DFT results

HSE06 hybrid DFT predicts that Sr substituting for Ba (next to 4 Ag and 3 Cu) in Ba2AgCu [Pmc21, orthorhombic] (1 in 16) has an electronic density of states near the Fermi level (within about 0.4 eV) of 0.575 states/eV per atom.
DFT (PBEsol) gives SrCuFeCoF8 [Cmm2, orthorhombic] (remark: doubtful) an electronic density of states near the Fermi level (within about 0.4 eV) of 0.675 states/eV per atom.
DFT (PBEsol) gives Ga substituting for Mg (6-fold site) in majindeite (Mg2Mo3O8) (1 in 4) (remark: doubtful: this method may have relaxed the cell to another structure than the given one) an electronic density of states near the Fermi level (within about 0.4 eV) of 0.259 states/eV per atom.
r2SCAN meta-GGA predicts that a neutral native Sr interstitial in Sr2Ti2O5 [P4/mmm, tetragonal] (36-atom cell) has an electronic density of states near the Fermi level (within about 0.4 eV) of 0.349 states/eV per atom.
DFT-LDA gives Ga3Al2N4P [Cm, monoclinic] an electronic density of states near the Fermi level (within about 0.4 eV) of 0.076 states/eV per atom.
rev-vdW-DF2 gives Pb substituting for Sr (site 3 of 3) in Sr7Bi3O2 [I4/mmm] (1 in 14) an electronic density of states near the Fermi level (within about 0.4 eV) of 0.294 states/eV per atom.
r2SCAN meta-GGA gives Zr3AlC2 MAX phase [P63/mmc, hexagonal] an electronic density of states near the Fermi level (within about 0.4 eV) of 0.265 states/eV per atom.
HSE06+D3(BJ) predicts that 1T-titanium diselenide (remark: doubtful: the average over energy may be far from the value at the Fermi level itself, and can even change the other way) has an electronic density of states near the Fermi level (within about 0.4 eV) of 0.144 states/eV per atom.
HSE06 hybrid DFT predicts that Pb substituting for Al in Ti4AlCN2 [P63/mmc, hexagonal] (25% Pb) has an electronic density of states near the Fermi level (within about 0.4 eV) of 0.287 states/eV per atom.
r2SCAN meta-GGA gives a neutral H interstitial in Pt4Si [P4/nmm] (40-atom cell) an electronic density of states near the Fermi level (within about 0.4 eV) of 0.531 states/eV per atom.
r2SCAN meta-GGA predicts that Sc substituting for Cu in Cu3AsS4 [P-43m, cubic] (1 in 12) has an electronic density of states near the Fermi level (within about 0.4 eV) of 0.332 states/eV per atom.
HSE06 hybrid DFT gives a neutral vacancy on the Pd sublattice (site 3 of 3) in Ca2Pd3AuSi4 [P-4m2, tetragonal] (40-atom cell) an electronic density of states near the Fermi level (within about 0.4 eV) of 0.381 states/eV per atom.
DFT (PBEsol) predicts that a neutral Co-on-In antisite defect in CoNiInSb [Pmma, orthorhombic] (32-atom cell) has an electronic density of states near the Fermi level (within about 0.4 eV) of 0.772 states/eV per atom, a spin polarisation in the vicinity of the Fermi level of -34.41 %, a total magnetization of the cell of 8.281 μB and a maximum atom-resolved spin moment of 1.941 μB.
r²SCAN+D3(BJ)+SOC predicts that Bi substituting for Cu in orthorhombic copper germanium selenide (1 in 10) (remark: doubtful: the average over energy may be far from the value at the Fermi level itself, and can even change the other way) has an electronic density of states near the Fermi level (within about 0.4 eV) of 0.222 states/eV per atom.
DFT (PBEsol) predicts that a neutral vacancy on the Cu sublattice in ZrNiCuZn [F-43m, cubic] (32-atom cell) has an electronic density of states near the Fermi level (within about 0.4 eV) of 0.725 states/eV per atom.
DFT (PBEsol) gives a neutral vacancy on the Sr sublattice (site 2 of 2) in Sr2RhZn [R3m, rhombohedral] (28-atom cell) an electronic density of states near the Fermi level (within about 0.4 eV) of 0.585 states/eV per atom.
r²SCAN-L gives TiIrAl5 [P4/mmm, tetragonal] an electronic density of states near the Fermi level (within about 0.4 eV) of 0.419 states/eV per atom.
r2SCAN meta-GGA predicts that YCoNi3Sn6 [Cm, monoclinic] has an electronic density of states near the Fermi level (within about 0.4 eV) of 0.536 states/eV per atom and an YCo4Sn6–YNi4Sn6 mixing energy (I-42m endmembers as reference) of 3.705 meV/atom.
AM05 predicts that Ni substituting for Pt (next to 6 Pt and 6 Rh) in Rh2Pt7 [P-31m, trigonal] (1 in 21) (remark: doubtful) has an electronic density of states near the Fermi level (within about 0.4 eV) of 1.621 states/eV per atom and a total magnetization of the cell of 2.58 μB.
DFT (PBEsol) predicts that neutral N at an interstitial site in Hf6O [P-31m, trigonal] (28-atom cell) has an electronic density of states near the Fermi level (within about 0.4 eV) of 0.628 states/eV per atom.
r2SCAN meta-GGA predicts that C substituting for O (next to 2 Cu) in distrontium cuprate [Immm, orthorhombic] (6.67% C) has an electronic density of states near the Fermi level (within about 0.4 eV) of 0.222 states/eV per atom.
DFT (PBEsol) gives S substituting for P in Y2PTe [R3m, rhombohedral] (25% S) an electronic density of states near the Fermi level (within about 0.4 eV) of 0.413 states/eV per atom.
r2SCAN meta-GGA gives a neutral Mo vacancy in TiMoN2 [P63/mmc] (32-atom cell) an electronic density of states near the Fermi level (within about 0.4 eV) of 0.491 states/eV per atom.
HSE06 hybrid DFT predicts that Ta4Nb2C3 [P31m, trigonal] has an electronic density of states near the Fermi level (within about 0.4 eV) of 0.199 states/eV per atom.